DFT (r2SCAN) predicts that monoclinic Ra₂TiO₄ (P2₁/c) has a crystallographic density D_x of 7.05 g/cc, an energy relative to competing phases of -49 meV per atom and a crystal binding energy relative to isolated atoms of 5.90 eV per atom. DFT (r2SCAN) gives the rhombohedral Sr₂Ir₃Sb(101̄7) surface (R3̄m) a surface formation energy of 0.79 J m⁻².